{"compound": "low-density amorphous structure of InGaZnO4 at 5.53 grams per cubic centimetre", "system": "O atom (bonded to 2 In and 1 Ga; 2.64 Å from the defect) at an O vacancy holding one H (charge +1; as H on metal; the missing O was bonded to 1 In and 2 Ga; nearest metals Ga at 1.8 Å, Ga at 1.8 Å, In at 2.2 Å, Zn at 3.4 Å and In at 3.4 Å)", "method": "r2SCAN", "remark": "not checked against measurements; a learned potential made the glass; without the cell's charged background, about 0.2 eV higher per unit of positive charge; with the core hole its sign may differ", "ΔE_B(O 1s, initial state) with respect to the pristine-film O average [eV]": 0.67, "O 1s binding energy shift without final-state effects, relative to the same atom in the absence of the defect [eV]": 0.28}